- Mg₂Co₃Ni₃C₂ (space group P4mm, #99): DFT-LDA (remark: doubtful: it includes the strain energy of another functional's geometry) energy relative to the Pmmm order 4.677 meV/atom
- SnGeSi₂O₈ (space group Amm2, #38): WC (remark: doubtful: it includes the strain energy of another functional's geometry) energy relative to the Pmmm order -10.53 meV/atom
- CsCdI2Br (space group C2): r²SCAN (remark: doubtful: it includes the strain energy of another functional's geometry) energy relative to the Pmmm order 8.223 meV/atom
- Fe₂PtPd (space group I4/mmm, #139): optB88-vdW (remark: doubtful: it includes the strain energy of another functional's geometry) energy relative to the Pmmm order 0.846 meV/atom